Simulation summary

polar orthorhombic (Pca21) Hf0.5Zr0.5O2 with Ce on 9.38% of the cation sites, stress-free, one quasi-random Zr15Hf14Ce3O64 cell, uniform polarization reversal through the tetragonal structure by r2SCAN (remark: not checked against measurements) -> polarisation switching barrier 42.9 meV per formula unit, energy of the polarization-reversed state with respect to the starting state, for a fixed dopant arrangement 3.0 meV per formula unit, ½ΔP on switching, c-axis component 47.9 μC/cm²
wurtzite Al0.75Sc0.25N doped with 16.7% Ga on the cation sites, (0001) film at +1% biaxial strain, one quasi-random Al28Sc12Ga8N48 cell, uniform polarization reversal through the layered hexagonal structure by r2SCAN+rVV10 (remark: not checked against measurements) -> polarisation switching barrier 265.8 meV per formula unit, energy of the polarization-reversed state with respect to the starting state, for a fixed dopant arrangement 4.7 meV per formula unit
polar orthorhombic (Pca21) ZrO2 with Ni on 3.12% of the cation sites and compensating vacancies on 1.56% of the O sites, stress-free, one quasi-random Zr31NiO63 cell, uniform polarization reversal with oxygen crossing the cation planes, through Pbcm by PBEsol (remark: not checked against measurements) -> polarisation switching barrier 134.7 meV per formula unit, energy of the polarization-reversed state with respect to the starting state, for a fixed dopant arrangement 0.0 meV per formula unit, ½ΔP on switching, c-axis component 66.1 μC/cm²
polar orthorhombic (Pca21) ZrO2 with Co on 6.25% of the cation sites and compensating vacancies on 3.12% of the O sites, stress-free, one quasi-random Zr30Co2O62 cell, uniform polarization reversal through the tetragonal structure by LDA (remark: not checked against measurements; probably an upper bound) -> polarisation switching barrier 19.1 meV per formula unit
calcium- and titanium-codoped wurtzite GaN, with 12.5% and 12.5% of cation sites occupied, respectively, stress-free, one quasi-random Ga36Ca6Ti6N48 cell, uniform polarization reversal through the layered hexagonal structure by r2SCAN+rVV10 (remark: not checked against measurements) -> polarisation switching barrier 299.9 meV per formula unit, energy of the polarization-reversed state with respect to the starting state, for a fixed dopant arrangement -2.4 meV per formula unit, ½ΔP on switching, c-axis component 124.2 μC/cm²
wurtzite AlN doped with 41.7% Gd on the cation sites, stress-free, one quasi-random Al28Gd20N48 cell, uniform polarization reversal through the layered hexagonal structure by LDA (remark: not checked against measurements) -> polarisation switching barrier 170.9 meV per formula unit, energy of the polarization-reversed state with respect to the starting state, for a fixed dopant arrangement -9.4 meV per formula unit
wurtzite Zn0.67Mg0.33O with titanium substituted on 2.08% of cation sites and a compensating cation-vacancy concentration of 2.08% of cation sites, stress-free, one quasi-random Zn30Mg16TiO48 cell, uniform polarization reversal through the layered hexagonal structure by PBEsol (remark: not checked against measurements) -> polarisation switching barrier 38.8 meV per formula unit, energy of the polarization-reversed state with respect to the starting state, for a fixed dopant arrangement 5.0 meV per formula unit, ½ΔP on switching, c-axis component 80.0 μC/cm²
wurtzite Al0.75Sc0.25N doped with 16.7% Y on the cation sites, (0001) film at +2% biaxial strain, one quasi-random Al28Sc12Y8N48 cell, lowest unconstrained path found for polarization reversal in 48 formula units by PBEsol (remark: not checked against measurements) -> polarisation switching barrier 33.1 meV per formula unit
polar o-phase of HfO2 (Pca2₁), (101) film at -1% biaxial strain, uniform polarization reversal with oxygen crossing the cation planes, through Pbcm by PBEsol (remark: not checked against measurements) -> polarisation switching barrier 162.7 meV per formula unit, ½ΔP on switching, c-axis component 67.0 μC/cm²
polar orthorhombic (Pca21) Hf0.5Zr0.5O2 with W on 12.5% of the cation sites and compensating vacancies on 6.25% of the cation sites, stress-free, one quasi-random Zr14Hf12W4O64 cell, lowest unconstrained path found for polarization reversal in 32 formula units by LDA (remark: not checked against measurements; the polar phase is strongly distorted) -> polarisation switching barrier 24.9 meV per formula unit
Hf0.5Zr0.5O2:Ti (Pca2₁, Ti on 12.5% of cation sites), stress-free, one quasi-random Hf14Zr14Ti4O64 cell, uniform polarization reversal through the tetragonal structure by LDA (remark: not checked against measurements; the tetragonal structure is distorted) -> polarisation switching barrier 56.2 meV per formula unit, energy of the polarization-reversed state with respect to the starting state, for a fixed dopant arrangement 2.3 meV per formula unit, ½ΔP on switching, c-axis component 58.2 μC/cm²
wurtzite Al0.83Sc0.17N with Gd on 12.5% of the cation sites, stress-free, one quasi-random Al34Sc8Gd6N48 cell, uniform polarization reversal through the layered hexagonal structure by LDA (remark: not checked against measurements) -> polarisation switching barrier 119.5 meV per formula unit, energy of the polarization-reversed state with respect to the starting state, for a fixed dopant arrangement -0.7 meV per formula unit